Computed values

Crystal & System & Theory & Remark & Result \\
\hline
an extra Cu atom in amorphous SiOₓ with x = 1.5 & charge +1, mean over cells & DD-PBE0 on r2SCAN geometries & not checked against measurements; the glass is a bond-switching model & Em for migration 10 Å away from the lowest-energy site 0.60 eV \\
reactant complex of the gas-phase abstraction Ir(MeCp)(cod) + CH3 → Ir(cyclo[C(CH2)CHCHCHCH])(cod) + CH4 & doublet; cod: 1,5-cyclooctadiene & r2SCAN-D4//ωB97X-D3(BJ) & not checked against measurements & ΔH_298 with respect to the isolated reactants -6.1 kJ mol⁻¹ \\